First-principles data

Ir_4 cluster on 1L-MoS2 (most stable configuration found, no reaction with the surface) was studied in HSE06+D3(BJ)//r2SCAN+rVV10 (remark: the same calculation in r2SCAN+rVV10 missed its lab check; rests on an intact structure that is metastable against reacting with the surface), where its energy to split into supported clusters of 2 and 2 atoms equals 2.52 eV. Sn_4 on bare Si(100)-p(2×2) featuring buckled surface dimers, no passivation (most stable configuration found, no reaction with the surface) was studied in rev-vdW-DF2 (remark: the same calculation in r2SCAN+rVV10 missed its lab check; a cluster changed between flat and heaped in this method; the flat form isn't level), where its energy to split into supported clusters of 2 and 2 atoms equals 0.23 eV. Mn_4 cluster on 1L-WS2 (most stable configuration found, no reaction with the surface) was studied in GGA-PBEsol (remark: the same calculation in r2SCAN+rVV10 missed its lab check; rests on an intact structure that is metastable against reacting with the surface), where its energy to split into supported clusters of 2 and 2 atoms equals 1.72 eV.